First-principles data

hybrid DFT (HSE06) gives Ga₂Al₂Sb₃P (space group #156) (-1.5% biaxial strain in the (0001) plane) (remark: doubtful: it includes the strain energy of another functional's geometry) a total energy per atom referenced to zero strain of 8.194 meV/atom. DFT-PBE predicts that SnGeSiS₆ (space group #9) (at 3 GPa) has an electron effective mass of 0.48 m0. DFT-PBEsol predicts that NaCl-type CdS (remark: doubtful: the gap is so narrow that the bands may be crossed or inverted) has a computed Eg of 0.12 eV. Experiment gives CdS (wurtzite, P63mc) a band gap of 2.5 eV (bulk). DFT-PBE predicts that MgSn₂O₅ (space group #63) (+1% uniaxial strain along [010]) has an electron effective mass of 0.27 m0.